Computed values

- K$_{2}$PdHg$_{2}$Cl$_{8}$ (space group C2/m): WC (remark: doubtful: it relaxed to a cell whose proportions differ from the given one's by over 8%) effective mass of electrons 2.10 m₀